DFT results

Si hopping along Si⁰-Si³⁺-O at a Si(001)/SiO2 interface, model A (entry 14: Si-Si 2.34 Å, Si-O-Si 138°) by PET-MAD (a learned potential) => defect formation energy relative to the atom in c-Si 4.00 eV
oxygen diffusion through the O-Si⁴⁺-O unit at site 1 of a-SiO2 model E (Si-O-Si bond angles 112° and 160°) by DFT-HSE06 => defect formation energy relative to the atom in c-Si 4.86 eV, hop reaction energy (EFS − EIS) -0.260 eV, migration barrier height ΔEm 2.46 eV
Si⁴⁺–O–Si⁴⁺ diffusion path of germanium across site 28 (Si–O–Si = 136°) in a-SiO2 in the presence of an O vacancy by HSE06 (VASP, on a learned potential's structure) => defect formation energy relative to the atom in c-Si 4.68 eV
Sb hopping along Si⁴⁺-O-Si⁴⁺ in amorphous SiO2, model A (across 2: Si-O-Si 123°) by r²SCAN (VASP, on a learned potential's structure, spin orbit: False) => defect formation energy relative to the atom in c-Si 3.40 eV
Ga hop along Si3+–O–Si4+ bridge no. 17 (bridging angle 145°) in Si(001)–SiO2 interface model B by HSE06 (CP2K, on relaxed structures, arrangements: 3, spin orbit: False) => defect formation energy relative to the atom in c-Si 2.31 eV
P migrating along the Si³⁺–O–Si³⁺ bridge at the Si(001)/SiO2 interface (model B, site 6, ∠Si–O–Si = 137°) by HSE06 (CP2K, on relaxed structures, arrangements: 3) => defect formation energy relative to the atom in c-Si 3.82 eV
boron diffusion via Si¹⁺–Si¹⁺–O in model A of the Si(110)/SiO2 interface (entry 29, d(Si–Si) = 2.38 Å, ∠Si–O–Si = 143°) by DFT-HSE06 => defect formation energy relative to the atom in c-Si 2.40 eV, hop reaction energy (EFS − EIS) -0.150 eV, migration barrier height ΔEm 1.28 eV
S migrating along Si²⁺–O–Si³⁺ at the Si(110)/SiO2 interface (model C, across site 28, Si–O–Si angle of 144°) by r²SCAN (VASP, relaxed, repeats: 2x1x1) => defect formation energy relative to the atom in c-Si 0.49 eV